First-principles data

| Crystal | Symmetry | Functional | Band gap pressure coefficient [meV/GPa] | Calculated dE_g/d ln V [eV] | Calculated aV (lowest direct gap) [eV] | Bulk modulus −V(∂P/∂V) [GPa] |
|---|---|---|---|---|---|---|
| tetragonal CaSr2BN3 | P4/mmm | r²SCAN | 34.4 | -2.59 | -2.66 | 75.1 |